First-principles data

Q: What does r2SCAN give for F at the [1-10] Σ11 (332) symmetric tilt grain boundary in bcc Mo (one solute atom per 0.93 nm²) (remark: this method missed its lab check)?
A: The min E_seg vs. substitutional solute in bulk Mo (E_seg < 0: segregation favored) is -2.44 eV.